Calculated properties

C3H12AlN (#160) / SCAN+rVV10 / calculated bandgap: 5.86 eV
CsMg3ZnBiAs2 (#25) / PET-OMat-S (machine-learned potential) / frequency of the lowest Γ-point optical mode (negative values denote imaginary frequencies): 26.64 cm-1
CaHgGe (#194) / DFT-PBEsol / formation energy: -0.51 eV/atom
Ba2Mg4PbSn3 (#115) / PBEsol+D3(BJ) / DOS within ~0.2 eV of EF: 0.221 states/eV per atom
ordered Rb0.5K2.5As (#156) / DFT-PBEsol / B0: 14 GPa
orthorhombic copper germanate / HSE06+D3(BJ) / largest local spin magnetic moment μ_spin: 0.752 μB
MoMn3Pd12 (#123) / DFT-r2SCAN / magnetization M: 0.91 Bohr magnetons per atom
YLu2Sc3Pd6 (#71), [001] axis strained uniaxially by -1% / DFT-HSE06 / cell volume per atom: 19.4 Å^3/atom
Hf8NiCu3 (#123) / DFT-PBEsol / calculated bandgap: 0.00 eV
CaCoRh4P2 (#71), keeping the SrCoRh4P2 lattice / DFT-PBEsol / mean nearest-neighbour (NN) spacing: 2.352 angstrom / Ca-site bond length averaged over the 24 nearest neighbours: 3.405 angstrom
Hg2Al3GaTe8 (#5) / DFT (LDA) / calculated minimum direct band gap: 1.005 eV
NbW3Ni4Ge4 (#6), +1.5% equibiaxial strain in (001) / r2SCAN+rVV10+SOC / DOS within ~0.4 eV of EF: 0.433 states/eV per atom
InGaMgS4 (#160) / SevenNet-l3i5 (machine-learned potential) / G_VRH: 17.07 GPa / Young's modulus E in the Hill approximation: 47.10 GPa / elastic stiffness coefficient c11: 85.39 GPa / elastic stiffness coefficient c12: 56.90 GPa / elastic stiffness coefficient c13: 51.59 GPa / elastic stiffness coefficient c33: 97.15 GPa
Sr2Os4GeP3 (Amm2) / r2SCAN+rVV10 (remark: doubtful: it includes the strain energy of another functional's geometry) / formation energy: -0.64 eV/atom
Ti4SnS10 (#12) / PET-OMAD-S+D3(BJ) (machine-learned potential) / G_VRH: 34.55 GPa / Young's modulus E in the Hill approximation: 85.29 GPa / VRH Poisson's ratio: 0.234
MgRuCo2C (#123) / DFT-PBEsol / B0: 183 GPa